| Formula | Symmetry | Case | Theory | ΔE<sub>sub</sub> [eV] |
|---|---|---|---|---|
| orthorhombic CrScMgS<sub>4</sub> | Imma, No. 74 | substitutional Zr on the Sc site (ZrSc), 1 of 4 replaced | PBEsol | 1.03 |